Computed values

| Crystal | Space group | System | Functional | Result |
|---|---|---|---|---|
| trigonal Si2GeSn | #156 | Bi incorporated on the Sn sublattice (BiSn) (next to 3 Ge and 1 Si), 1 in 12 | DFT (PBEsol) | calculated HOMO-LUMO gap 0.000 eV |
| monoclinic Ca2IrNiO6 | #12 | Pd incorporated on the Ir sublattice (PdIr), 1 in 4 | r2SCANh | calculated HOMO-LUMO gap 0.000 eV; M_tot per cell 13 μB; largest single-site spin moment (m_max) 1.629 μB |
| cubic ZrRuIrAl | #216 | Co incorporated on the Ru sublattice (CoRu), 1 in 8 | WC | calculated HOMO-LUMO gap 0.000 eV |
| triclinic Ag2ZnSnS3Te | #1 | - | DFT-LDA | calculated HOMO-LUMO gap 0.000 eV |
| trigonal OsCd2C6N6 | #162 | S incorporated on the N sublattice (SN), 1 in 18 | DD-r2SCANH | calculated HOMO-LUMO gap 2.646 eV; M_tot per cell 1 μB; largest single-site spin moment (m_max) 0.384 μB |
| monoclinic MgSn4Te5 | #12 | - | r2SCAN+rVV10+SOC | calculated HOMO-LUMO gap 0.000 eV |
| trigonal HfZrSSe3 | #156 | Sb incorporated on the S sublattice (SbS) (next to 3 Zr), 1 in 6 | r2SCAN+D3(BJ) | calculated HOMO-LUMO gap 0.000 eV |
| enargite-type copper selenophosphate | - | I incorporated on the Se sublattice (ISe) (site 3 of 3), 1 in 16 | HSE06 hybrid DFT | calculated HOMO-LUMO gap 0.000 eV |
| 8H-silicon carbide | - | In incorporated on the Si sublattice (InSi) (site 3 of 4), 12.5% In | r2SCAN0 | calculated HOMO-LUMO gap 0.000 eV |
| tetragonal AuGaTe2 | #122 | neutral interstitial O (O_i), 32-atom cell | BEEF-vdW | calculated HOMO-LUMO gap 0.068 eV |
| rhombohedral InMn2GaO6 | #146 | - | HSEsol | calculated HOMO-LUMO gap 1.389 eV; largest single-site spin moment (m_max) 4.242 μB |
| CuAu-ordered CuInS2 | P-4m2 | Hg substituting for In, 1 in 8 | DFT (PBEsol) | calculated HOMO-LUMO gap 0.000 eV |